DFT results

OH-terminated amorphous SiO2 (4.1 OH nm⁻²), band of the wag of CH2 bonded to two C (one mode per cell) at the reacting site before the step O-H* + O-Si(nPr)Cl2* → (O)2Si(nPr)Cl* + HCl (earlier: Si(nPr)Cl3 binds at O-H and loses Cl as HCl), 1.5 nm² cell by DFT (PBEsol) (remark: not checked against measurements; one small patch, and a learned potential made the glass; rough, from few k-points) => infrared band strength per cell, summed over the two in-plane axes 8.6 km/mol